formula & space group & method & result \\
\hline
orthorhombic La2PdZn5 & #63 & r2SCAN & unscreened Drude plasma energy 2.95 eV; minimum unscreened plasma energy over polarizations 2.30 eV; lowest plasmon energy 12.17 eV; −ε′/ε″ (633 nm) 0.61; solar energy absorption of an opaque layer 33 %; T_vis of a 10 nm film 29 % \\
Ti8ZnC4 & C2/m & r2SCAN & unscreened Drude plasma energy 2.59 eV; minimum unscreened plasma energy over polarizations 2.14 eV; lowest plasmon energy 15.19 eV; solar energy absorption of an opaque layer 50 %; T_vis of a 10 nm film 32 %; hyperbolic bandwidth 0.00 eV \\
Ti2AlB2 & P4/mbm & r2SCAN & unscreened Drude plasma energy 2.90 eV; minimum unscreened plasma energy over polarizations 2.18 eV; lowest plasmon energy 20.11 eV; solar energy absorption of an opaque layer 48 %; T_vis of a 10 nm film 20 %; hyperbolic bandwidth 0.00 eV \\
orthorhombic Ti5WRu6 & #71 & r2SCAN & unscreened Drude plasma energy 3.70 eV; minimum unscreened plasma energy over polarizations 3.45 eV; lowest plasmon energy 10.69 eV; solar energy absorption of an opaque layer 42 %; T_vis of a 10 nm film 11 %; hyperbolic bandwidth 0.00 eV \\